anti-CdI2-type OTi₂, +1% strain applied along the [0001] axis by GFN1-xTB (tight binding) -> DOS near EF (about ±0.2 eV) 2.385 states/eV per atom, average band velocity magnitude at EF 0.771 10⁵ m/s, ΔE vs. the undeformed cell 1.265 meV per atom, σ (uniaxial, tension positive) 1.932 GPa
cubic copper germanide (Cu₃Ge) (#221), [001], [110] shear strain component = +1.5% by DFT-r2SCAN -> DOS near EF (about ±0.2 eV) 0.296 states/eV per atom, average band velocity magnitude at EF 10.34 10⁵ m/s, ΔE vs. the undeformed cell 0.610 meV per atom, shear stress component 1.045 GPa
hexagonal CoHf₃SSeTi₃ (#174) by WC -> DOS near EF (about ±0.2 eV) 0.630 states/eV per atom
tetragonal intermetallic Pd₆NiAg (#123), +1% strain along the [001] axis, no transverse cell relaxation by vdW-DF2 -> DOS near EF (about ±0.2 eV) 1.464 states/eV per atom, spin polarization around the Fermi energy -38.71 %, largest single-site spin moment (m_max) 0.741 μB